Computed values

Au4PdBa2Ge3 in P-4m2
functional: DFT (r2SCAN)
plasma frequency: 3.84 eV
rms Fermi velocity: 5.17 ×10⁵ m/s
resistivity times mean free path: 18.5 ×10⁻¹⁶ Ω m²
lowest plasma frequency: 2.00 eV
highest plasma frequency: 4.49 eV
resistivity times mean free path along best axis: 14.0 ×10⁻¹⁶ Ω m²